First-principles data

## Ca3LaH8 [Pm-3m], wavelength: 633, thickness: 10
DFT (r2SCAN) results
CIE a*: 10
CIE b*: -8
chroma C*: 12
fraction of incident solar radiation absorbed by a flat surface: 70 %
visible light transmission (VLT) at 10 nm film thickness: 91 %
photon-energy span of the hyperbolic band: 0.00 eV